| crystal | case | functional | remark | result |
|---|---|---|---|---|
| breakdown of Zn(C2H5)2* into Zn(C2H5)* and C2H5* on an Ru(0001) surface carrying a preadsorbed O layer of 9.8 atoms per nm² | slab cell with a surface area of 1.02 nm² | RPBE//rev-vdW-DF2 | any barrier to entering the layer is left out | transition-state energy referenced to the vapour-phase reactant 0.35 eV |
| reaction MoH2Cp2* → MoHCp2* + H* on Mo(321) precovered with 10.8 H per nm² | slab cell with a surface area of 1.67 nm² | optB88-vdW//rev-vdW-DF2 | the same calculation in rev-vdW-DF2 missed its lab check on clean surfaces' barriers | transition-state energy referenced to the vapour-phase reactant -2.57 eV; transition-state energy relative to that on the clean surface, both referenced to the gas phase 1.58 eV |